Computed values

With DFT-r2SCAN, we obtain for cubic Y$_2$PtAu [#225] a states at Fermi level with spin-orbit coupling of 0.59 per eV per atom.
With DFT-r2SCAN, we obtain for ZrFeNiSi2 [I-4m2] an interband ε2 (3 eV) of 12 and an interband ε2 (5 eV) of 9.2.
With r²SCAN+rVV10, we obtain for orthorhombic KGa$_2$Cl$_7$ [#33] a mean electron mass of 0.64 electron masses.
Calculations on Ba2MgIn7 [P-4m2] with DFT-r2SCAN yield a colour CIELAB (L*) of 81, a colour CIELAB (a*) of 0.00, a colour CIELAB (b*) of -4 and a colour CIELAB (C*) of 4.
With DFT-r2SCAN, we obtain for Mn3FeAs4 [P2/m] a resistivity times mean free path along worst axis of 16.5 ×10⁻¹⁶ Ω m² and a spin polarisation of current of 81 %.
With DFT-r2SCAN, we obtain for tetragonal Ba$_2$In$_4$Ga$_3$Sn [#115] an electrons per atom (filled shells, Ga 4s) of 1.2, a band centre from the Fermi level (filled shells, Ga 4s) of -6.33 eV, an electrons per atom (filled shells, Ga 4p) of 2.4, a band centre from the Fermi level (filled shells, Ga 4p) of -2.93 eV, an electrons per atom (filled shells, Sn 5s) of 1.4 and a band centre from the Fermi level (filled shells, Sn 5s) of -7.43 eV.
With DFT-r2SCAN, we obtain for Ba2Ag3Ga4Sn [P-4m2] a colour CIELAB (L*) of 79, a colour CIELAB (a*) of 2, a colour CIELAB (b*) of 3 and a colour CIELAB (C*) of 3.
With DFT-r2SCAN, we obtain for Na6Mg2(CO3)4(SO4) [Fd-3] a nearest neighbours (C–O) of 1.29 Å, a nearest neighbours (S–O) of 1.49 Å, a nearest neighbours (Mg–O) of 2.08 Å and a nearest neighbours (Na–O) of 2.37 Å.
Calculations on tetragonal Ca$_2$Rh$_3$PtSi$_4$ [#115] with DFT-r2SCAN yield an absorption of a small sphere in water (400 to 700 nm) of 26 μm²/μm³ and an absorption of a small sphere in water (700 to 1350 nm) of 4.7 μm²/μm³.
With r²SCAN+U+rVV10, we obtain for RbLiVCl6 [P312] an electron density of states mass of 11 m_e, an effective density of conduction states at 300 K of 9.1e+20 per cm³, a distance to the next conduction band of its spin of 0.00 eV, a distance to the conduction bottom of the other spin of 0.86 eV, a hole mass of 7.5 m_e and a hole density of states mass of 5.7 m_e.
Calculations on orthorhombic Sr$_2$ZnAl$_3$ [#25] with DFT-r2SCAN yield a mean Bader basin volume (Sr) of 20.4 Å³, a mean Bader basin volume (Zn) of 29.7 Å³ and a mean Bader basin volume (Al) of 29.2 Å³.
Calculations on CsBeMnSe3 [Cmcm] with r²SCAN+rVV10 yield a site moments (Mn) of 3.95 μB.